First-principles data

At the HSE06 hybrid DFT level, the point defect Ga_Co (next to 4 Al, 4 Co and 4 Ta) in Ta2Co3Al3 (space group P-4m2) (substitution level 1/12) (remark: doubtful) shows a substitutional energy of -0.39 eV.
According to PET-OMat-S (machine-learned potential), the point defect Al_Zn (6-fold site) in SrZn5 (space group P6/mmm) (substitution level 1/30) has a substitutional energy of 0.14 eV.
According to DFT-LDA, the point defect Ga_Mg in chalcopyrite magnesium germanium arsenide (substitution level 1/8) (remark: doubtful: it includes the strain energy of another functional's geometry) has a substitutional energy of 1.01 eV.
According to DFT (PBEsol), the point defect Ag_Fe in FeIn2Se4 (iron indium selenide) (space group I-42m) (substitution level 1/5) has a substitutional energy of -0.28 eV.
At the vdW-DF level, the point defect Sn_Pb (site 1 of 2) in SrCaPb2Te4 (space group P2/m) (substitution level 1/8) (remark: doubtful: it includes the strain energy of another functional's geometry) shows a substitutional energy of 0.40 eV.
According to DFT (PBEsol), Mo substituting for Pt in Ti3Pt (space group Pm-3n) (1 in 8) has a substitutional energy of 2.91 eV.
According to r2SCAN meta-GGA, the point defect Co_Fe in eldfellite (NaFeS2O8) (substitution level 1/4) (remark: not the ground state) has a substitutional energy of 1.49 eV.
According to r2SCAN meta-GGA, the point defect Ti_Zr in Zr2Zn3Al3 (space group Pmmm) (substitution level 1/8) has a substitutional energy of 0.48 eV.
At the HSE06 hybrid DFT level, the point defect Sc_Al (site 1 of 2) in D022 titanium trialuminide (substitution level 1/27) (remark: doubtful: it includes the strain energy of another functional's geometry) shows a substitutional energy of 0.61 eV.
At the HSE06 hybrid DFT level, the point defect Ge_Ga (next to 2 Ga, 6 Zn and 4 Zr) in Zr2Zn3Ga3 (space group Pmmm) (substitution level 1/12) shows a substitutional energy of 0.22 eV.
According to r2SCAN meta-GGA, the point defect Fe_Ti (6-fold site) in ε-titanium monoxide (substitution level 1/18) has a substitutional energy of 3.46 eV.
At the PET-OMat-S (machine-learned potential) level, Lu substituting for Y in Y2Co3ZnGe4 (space group C222) (1 in 6) shows a substitutional energy of 0.26 eV.
According to r2SCAN meta-GGA, the point defect Bi_Fe (next to 8 Fe) in Fe11Si5 (space group Pm-3m) (substitution level 1/22) has a substitutional energy of 5.06 eV.
At the PET-OMAD-S (machine-learned potential) level, the point defect Zr_Sc (site 3 of 3) in Sc5Pt4Sn (space group P4/mmm) (substitution level 1/20) shows a substitutional energy of 0.51 eV.
At the r2SCAN+D3(BJ)-ATM level, As substituting for In in delafossite AgInO2 (space group R-3m) (1 in 7) shows a substitutional energy of 2.73 eV.
At the SevenNet-l3i5 (machine-learned potential) level, As substituting for Ge (site 3 of 3) in CaGe2O5 (space group P-1) (1 in 8) shows a substitutional energy of 1.89 eV.